{"compound": "CuCo2Ge2", "space_group": "Pmma", "method": "r2SCAN", "density of states within about 0.4 eV of the Fermi energy [states/eV per atom]": 0.452, "spin polarisation in the vicinity of the Fermi level [%]": -2.90, "largest local magnetic moment (spin contribution) [Bohr magnetons]": 0.735}